Formula  Symmetry  Method  Result
MgCl2·H2O  P21  rev-vdW-DF2  cell volume per atom 15 Å3/atom
Mn₂Zn₂TeO₈  C2/m, #12  r2SCAN  largest atom-resolved magnetic moment 3.24 μB; saturation magnetization 0.00 T; energy advantage of parallel spin alignment over the best alternative arrangement -4 meV per magnetic atom